rev-vdW-DF2//r²SCAN+rVV10 predicts that AlN(0001) (0.75 ML NH2 and 0.25 ML NH3 filling the Al top sites) + 6.0 HCl adsorbed per nm² (surface area of 1.00 nm² per cell) (remark: the polar slab has an unscreened field) has a shift of the vacuum level from the unmodified surface, relative to the potential deep in the slab of 1.42 eV.
r²SCAN gives Zn on Ga's site next to a vacancy of P in zinc-blende GaP (F-43m) (charge +2, atom: Ga with 3 P at 2.29 to 2.30 Å, 2.9 Å from the defect) a ground-state Bader charge of Ga of 0.74 e and a Ga Bader charge variation ΔQ with respect to the perfect lattice of -0.06 e.
transition-state theory on PBEsol with r²SCAN+rVV10's prefactor gives Zr/W(110) (single adatom) (remark: the same calculation in r2SCAN+rVV10 missed its lab check on barriers) a surface-diffusion hop rate per path, lowest-barrier direction, 25 °C of 53000 s⁻¹, a surface-diffusion hop rate per path, lowest-barrier direction, 100 °C of 1.7e+06 s⁻¹, a surface-diffusion hop rate per path, lowest-barrier direction, 250 °C of 9.3e+07 s⁻¹ and a surface-diffusion hop rate per path, lowest-barrier direction, 400 °C of 8.4e+08 s⁻¹.
HSE06 on r²SCAN geometries gives an O atom (bonded to 2 Ga and 1 Zn at 1.86 to 1.87 Å) in amorphous gallium zinc oxide with an atomic Ga:Zn ratio of 5:1 (sample 7, generated by quenching, no defect introduced) (remark: such values missed their lab check; a learned potential made the glass) a ¹⁷O quadrupolar coupling constant C_Q of 6.21 MHz.